Computed values

Compound & Space group & Case & Method & Remark & Result \\
\hline
Sc8Te & P-62m & - & DFT-r2SCAN & - & mean density of states in a window of roughly ±0.4 eV centred on E$_F$ 1.035 states/eV per atom \\
(10-10)-oriented CdCa$_2$O$_3$ surface & P-3m1 & film 5.9 angstroms in thickness & rSCAN & - & CBM depth below vacuum 3.03 eV \\
Al$_6$Cu$_2$Ni$_3$Co & Amm2 & neutral vacancy on the Cu sublattice (14-fold site), supercell size: 24 atoms & DFT-HSE06 & - & mean density of states in a window of roughly ±0.4 eV centred on E$_F$ 0.284 states/eV per atom \\
rhombohedral HfTiSnS6 & #146 & nanosheet, 2 layers thick & PET-OMat-S+D3(BJ) (machine-learned potential) & - & cleavage energy 0.42 J/m² \\
(110)-oriented In$_5$Pt surface & I4/mcm & film 3.5 angstroms in thickness & HISS & doubtful: it includes the strain energy of another functional's geometry & surface energy σ 0.67 J/m² \\
CuAgGa$_4$As$_2$Te$_4$ & C222, orthorhombic & - & PET-OMAD-S+D3(BJ) (machine-learned potential) & - & G$_{VRH}$ 24.09 GPa; E$_{Hill}$ 63.71 GPa; maximum phonon frequency at Γ (simulation cell) 250.2 cm-1; mixing energy relative to CuGa$_2$AsTe$_2$ and AgGa$_2$AsTe$_2$ in the I-4m2 structure 4.751 meV per atom; Voigt-Reuss-Hill Poisson ratio ν$_{VRH}$ 0.323; longitudinal sound speed in the polycrystalline material 3.907 km/s \\
CuCoZrSi$_2$ & F222 & - & BEEF-vdW & - & mean density of states in a window of roughly ±0.4 eV centred on E$_F$ 0.669 states/eV per atom \\
Cd2HgTe3 & Pmn21 & (100) surface, 4.6 Å film & DFT-HSE06 & - & calculated bandgap energy 2.43 eV \\